First-principles data

NbPtGe (P-6m2), (11-20)-oriented surface, slab thickness = 8.6 Å
functional: HSE06
remark: doubtful: it includes the strain energy of another functional's geometry
specific surface energy: 1.66 J/m2

Ca4Zn3Sn (R-3m), (10-10)-oriented surface, slab thickness = 7.5 Å
functional: PBEsol
specific surface energy: 0.84 J/m2